Ga2O3(010) (β phase, bare surface), top Ga atom (originally bonded to 3 O) carrying 2 acac (the surface has 2 H on its O atoms), simulation cell with a 1.37 nm² cross-section parallel to the surface | r²SCAN+rVV10 (remark: a state may be metastable; crowded by its periodic images; the surface is metastable, as it has a lower form) | net Bader charge on the Ga atom: 2.05 e | Σq_Bader over the ligands: -1.35 e | outward relaxation of the Ga atom: 1.76 angstrom | shortest surface bond of the Ga atom: 1.90 angstrom | number of bonds still linking the Ga atom to the surface: 2
5-coordinated surface site of GaF3 (01-12), top Ga atom (originally bonded to 5 F) carrying 3 I (the surface has 3 F fewer), simulation cell with a 2.01 nm² cross-section parallel to the surface | r²SCAN+rVV10 (remark: a state may be metastable) | net Bader charge on the Ga atom: 1.27 e | Σq_Bader over the ligands: -0.77 e | outward relaxation of the Ga atom: 3.21 angstrom | shortest surface bond of the Ga atom: 1.88 angstrom | number of bonds still linking the Ga atom to the surface: 1